DFT results

Within RPBE//rev-vdW-DF2, an adlayer of SiH on Si-terminated Mo3Si(110) (1.35 nm² cell) (remark: not checked against measurements) is found to have a mean energy of formation per adsorbate from SiH4(g) and H2(g) at 14.0 per nm² of 0.12 eV.

CH/Mo(321) (periodic surface cell of 1.11 square nanometres) was studied in rev-vdW-DF2, where its mean energy of formation per adsorbate from CH4(g) and H2(g) at 0.9 per nm² equals 0.41 eV, its mean energy of formation per adsorbate from CH4(g) and H2(g) at 3.6 per nm² equals 0.35 eV, its mean energy of formation per adsorbate from CH4(g) and H2(g) at 5.4 per nm² equals 0.34 eV and its mean energy of formation per adsorbate from CH4(g) and H2(g) at 7.2 per nm² equals 0.40 eV.

Ru(10-11) with an adsorbed Me-amd layer (1.59 nm² cell, Me-amd: N,N'-dimethylacetamidinate) was studied in RPBE//rev-vdW-DF2 (remark: not checked against measurements), where its average formation energy per adsorbate at a coverage of 0.6 nm⁻², relative to gas-phase CH4, NH3 and H2 equals 4.51 eV, its average formation energy per adsorbate at a coverage of 1.3 nm⁻², relative to gas-phase CH4, NH3 and H2 equals 4.67 eV, its average formation energy per adsorbate at a coverage of 1.9 nm⁻², relative to gas-phase CH4, NH3 and H2 equals 4.80 eV, its average formation energy per adsorbate at a coverage of 2.5 nm⁻², relative to gas-phase CH4, NH3 and H2 equals 4.94 eV, its average formation energy per adsorbate at a coverage of 3.2 nm⁻², relative to gas-phase CH4, NH3 and H2 equals 5.14 eV and its average formation energy per adsorbate at a coverage of 3.8 nm⁻², relative to gas-phase CH4, NH3 and H2 equals 5.70 eV.

atomic N adlayer on Si-terminated CoSi2(111) (periodic surface cell of 1.12 square nanometres) was studied in rev-vdW-DF2 (remark: not checked against measurements; the surface itself rearranges; at best metastable in rev-vdW-DF2; may be far too high, as forms that rebuild the surface were set aside), where its average formation energy per adsorbate at a coverage of 11.7 nm⁻², relative to gas-phase N2 equals -0.29 eV and its average formation energy per adsorbate at a coverage of 14.3 nm⁻², relative to gas-phase N2 equals -0.22 eV.

Within optB88-vdW//rev-vdW-DF2, an adlayer of TiCp on Si-terminated C54-TiSi2(111) (periodic surface cell of 1.36 square nanometres) (remark: not checked against measurements; lies above a mixture of thinner and denser layers in rev-vdW-DF2) is found to have a ΔEf per adsorbate at 3.7 nm^-2 vs. Ti(s), CH4(g), H2(g), mean of 3.75 eV.

Within r²SCAN+rVV10//rev-vdW-DF2, the CH2CHCH2 adlayer on the Ni/Si-terminated NiSi(010) surface (b < a < c) (periodic surface cell of 1.16 square nanometres) (remark: not checked against measurements; the surface itself rearranges) is found to have a mean energy of formation per adsorbate from CH4(g) and H2(g) at 1.7 per nm² of 1.62 eV.

Within RPBE//rev-vdW-DF2, F/TiN(100) adlayer system with atomic F on the mixed N/Ti termination (periodic surface cell of 1.07 square nanometres) (remark: not checked against measurements; the surface itself rearranges; may be far too high, as forms that rebuild the surface were set aside) is found to have an average formation energy per adsorbate at a coverage of 17.7 nm⁻², relative to gas-phase F2 of -2.92 eV.

Within optB88-vdW//rev-vdW-DF2, adsorbed CH on Si-terminated PtSi(011), with lattice axes ordered b < a < c (periodic surface cell of 1.58 square nanometres) (remark: not checked against measurements; the surface itself rearranges; the thin slab's top layer has slid) is found to have a mean energy of formation per adsorbate from CH4(g) and H2(g) at 10.8 per nm² of 1.99 eV.

Al(CH3)/W(110) (periodic surface cell of 1.14 square nanometres) was studied in r²SCAN+rVV10//rev-vdW-DF2 (remark: not checked against measurements; a forced packing, past saturation), where its ΔEf per adsorbate at 11.4 nm^-2 vs. Al(s), CH4(g), H2(g), mean equals -0.59 eV and its ΔEf per adsorbate at 12.3 nm^-2 vs. Al(s), CH4(g), H2(g), mean equals -0.31 eV.

an adlayer of NH2 on Si-terminated NbSi2(10-12) (1.53 nm² cell) was studied in rev-vdW-DF2 (remark: not checked against measurements), where its mean energy of formation per adsorbate from NH3(g) and H2(g) at 0.7 per nm² equals -1.27 eV, its mean energy of formation per adsorbate from NH3(g) and H2(g) at 2.0 per nm² equals -1.23 eV, its mean energy of formation per adsorbate from NH3(g) and H2(g) at 3.9 per nm² equals -1.07 eV and its mean energy of formation per adsorbate from NH3(g) and H2(g) at 5.9 per nm² equals -0.89 eV.

Within RPBE//rev-vdW-DF2, CoAl(110) slab with Al/Co termination and a CH3CH(CH2)CH3 adsorbate layer (periodic surface cell of 0.91 square nanometres) (remark: not checked against measurements; a forced packing, past saturation) is found to have a mean energy of formation per adsorbate from CH4(g) and H2(g) at 6.6 per nm² of 5.54 eV.

an adlayer of atomic Rh on Rh(211) (1.07 nm² cell) was studied in r²SCAN+rVV10//rev-vdW-DF2 (remark: not checked against measurements; lies above a mixture of thinner and denser layers in rev-vdW-DF2; the slab's lower magnetic state isn't used), where its mean formation energy per adsorbate under Rh-rich conditions (μ_Rh of the bulk solid) at 3.7 nm⁻² equals 0.12 eV, its mean formation energy per adsorbate under Rh-rich conditions (μ_Rh of the bulk solid) at 7.5 nm⁻² equals 0.08 eV, its mean formation energy per adsorbate under Rh-rich conditions (μ_Rh of the bulk solid) at 9.4 nm⁻² equals 0.06 eV, its mean formation energy per adsorbate under Rh-rich conditions (μ_Rh of the bulk solid) at 13.1 nm⁻² equals 0.06 eV and its mean formation energy per adsorbate under Rh-rich conditions (μ_Rh of the bulk solid) at 15.0 nm⁻² equals 0.05 eV.

Within RPBE//rev-vdW-DF2, adsorbed SiH on Si-terminated IrSi(011), with lattice axes ordered b < a < c (periodic surface cell of 1.57 square nanometres) (remark: not checked against measurements) is found to have a mean energy of formation per adsorbate from SiH4(g) and H2(g) at 0.6 per nm² of -0.72 eV, a mean energy of formation per adsorbate from SiH4(g) and H2(g) at 2.5 per nm² of -0.92 eV, a mean energy of formation per adsorbate from SiH4(g) and H2(g) at 5.7 per nm² of -0.75 eV, a mean energy of formation per adsorbate from SiH4(g) and H2(g) at 6.4 per nm² of -0.66 eV, a mean energy of formation per adsorbate from SiH4(g) and H2(g) at 7.6 per nm² of -0.51 eV and a mean energy of formation per adsorbate from SiH4(g) and H2(g) at 12.7 per nm² of -0.10 eV.

Within r²SCAN+rVV10//rev-vdW-DF2, C/IrAl(110) adlayer system with atomic C on the mixed Al/Ir termination (periodic surface cell of 1.02 square nanometres) (remark: not checked against measurements; the surface itself rearranges; at best metastable in rev-vdW-DF2) is found to have a mean energy of formation per adsorbate from CH4(g) and H2(g) at 7.8 per nm² of 3.21 eV.

Within optB88-vdW//rev-vdW-DF2, an adlayer of atomic F on Si-terminated TaSi2(10-12) (1.53 nm² cell) (remark: not checked against measurements; the surface itself rearranges; at best metastable in rev-vdW-DF2; may be far too high, as forms that rebuild the surface were set aside) is found to have an average formation energy per adsorbate at a coverage of 21.0 nm⁻², relative to gas-phase F2 of -3.83 eV.

an adlayer of Cp on Ir(211) (periodic surface cell of 1.82 square nanometres) was studied in RPBE//rev-vdW-DF2 (remark: not checked against measurements), where its mean energy of formation per adsorbate from CH4(g) and H2(g) at 0.5 per nm² equals 4.91 eV, its mean energy of formation per adsorbate from CH4(g) and H2(g) at 1.1 per nm² equals 4.95 eV, its mean energy of formation per adsorbate from CH4(g) and H2(g) at 1.6 per nm² equals 5.09 eV, its mean energy of formation per adsorbate from CH4(g) and H2(g) at 2.2 per nm² equals 5.19 eV, its mean energy of formation per adsorbate from CH4(g) and H2(g) at 2.7 per nm² equals 5.65 eV and its mean energy of formation per adsorbate from CH4(g) and H2(g) at 3.3 per nm² equals 6.11 eV.

SiH3/Pt(111) (periodic surface cell of 1.29 square nanometres) was studied in r²SCAN+rVV10//rev-vdW-DF2, where its mean energy of formation per adsorbate from SiH4(g) and H2(g) at 0.8 per nm² equals -1.43 eV, its mean energy of formation per adsorbate from SiH4(g) and H2(g) at 1.6 per nm² equals -1.44 eV, its mean energy of formation per adsorbate from SiH4(g) and H2(g) at 2.3 per nm² equals -1.44 eV and its mean energy of formation per adsorbate from SiH4(g) and H2(g) at 3.1 per nm² equals -1.44 eV.

Al(CH3)/Ni(111) (periodic surface cell of 0.85 square nanometres) was studied in optB88-vdW//rev-vdW-DF2 (remark: not checked against measurements), where its ΔEf per adsorbate at 9.4 nm^-2 vs. Al(s), CH4(g), H2(g), mean equals -0.86 eV and its ΔEf per adsorbate at 10.6 nm^-2 vs. Al(s), CH4(g), H2(g), mean equals -0.67 eV.

the SiF adlayer on the Si-terminated HfSi(210) surface (b < c < a) (periodic surface cell of 1.07 square nanometres) was studied in optB88-vdW//rev-vdW-DF2 (remark: not checked against measurements; lies above a mixture of thinner and denser layers in rev-vdW-DF2), where its average formation energy per adsorbate at a coverage of 1.9 nm⁻², relative to gas-phase HF, SiH4 and H2 equals -1.44 eV and its average formation energy per adsorbate at a coverage of 5.6 nm⁻², relative to gas-phase HF, SiH4 and H2 equals -1.40 eV.

Within r²SCAN+rVV10//rev-vdW-DF2, atomic N adlayer on Si-terminated NiSi2(111) (periodic surface cell of 1.15 square nanometres) (remark: not checked against measurements; the surface itself rearranges; may be far too high, as forms that rebuild the surface were set aside) is found to have an average formation energy per adsorbate at a coverage of 9.5 nm⁻², relative to gas-phase N2 of -0.24 eV.

Within optB88-vdW//rev-vdW-DF2, SiCl-covered Si-terminated tetragonal MoSi2(112) (periodic surface cell of 1.24 square nanometres) (remark: not checked against measurements; the surface itself rearranges) is found to have an average formation energy per adsorbate at a coverage of 3.2 nm⁻², relative to gas-phase SiH4, HCl and H2 of -1.28 eV and an average formation energy per adsorbate at a coverage of 8.1 nm⁻², relative to gas-phase SiH4, HCl and H2 of -1.13 eV.

Within RPBE//rev-vdW-DF2, CHC/Al3Ta(110) adlayer system with Al termination (periodic surface cell of 1.4 square nanometres) (remark: not checked against measurements; the surface itself rearranges; at best metastable in rev-vdW-DF2) is found to have a mean energy of formation per adsorbate from CH4(g) and H2(g) at 11.5 per nm² of 4.32 eV.